DFT results

At the r2SCAN meta-GGA level, Co3 Ga4 Li1 (No. 47) shows a density of 7.92 g/cm³, an energy above competing phases of 57 meV/atom, a cohesive energy of 3.57 eV/atom and a states at Fermi level of 0.34 per eV per atom. At the r2SCAN meta-GGA level, As1 Ca1 Rh6 Si3 (No. 187) shows a computed band gap of 0.0 eV.